First-principles data

crystal; case; theory; remark; lg of the substrate-to-substrate uptake rate ratio, Ru(0001) divided by SiO₂, T = 150 °C; lg of the substrate-to-substrate uptake rate ratio, Ru(0001) divided by SiO₂, T = 250 °C; lg of the substrate-to-substrate uptake rate ratio, Ru(0001) divided by SiO₂, T = 350 °C
clean Ru(0001) vs. amorphous SiO₂ with 4.1 OH/nm²; initial uptake of AlCl3 with no inhibitor, precursor at 10 Pa; transition-state theory on r2SCAN+rVV10 (no better than guessing on published processes); "this method missed its lab check on sticking probabilities; first steps on ideal surfaces, not a film's selectivity; one patch of a glass that a learned potential made; the reference surface relaxed to a lower form; the slab has a lower form; this approach missed its lab check on selectivity; uptake on Ru(0001) may be too high; uptake on SiO2 may be too high"; 0.0; 0.0; 0.0